Simulation summary

With r2SCAN+rVV10, we obtain for the etch step (*O)3SiF + HBr(g) → (*O)2SiBrF + *OH (HBr breaking the Si-O back bond) on noncrystalline SiO2 surface with 4.1 OH per 100 Å² (at the Si atom initially bonded to one F (1.56 Å) and three O (1.61, 1.62, 1.63 Å), 1.63 Å bond cleaved, 1.45 nm² surface cell) (remark: one patch of a glass that a learned potential made; one site of one small amorphous model; the surface is metastable, as it has a lower form) a zero-point correction to the activation barrier (from the adsorbed state) of 0.08 eV, a zero-point correction to the transition-state energy (relative to the separated reactants) of 0.11 eV, a zero-point correction to the adsorption energy before reaction of 0.03 eV and a zero-point correction to the reaction energy (from the separated reactants to the product) of 0.12 eV.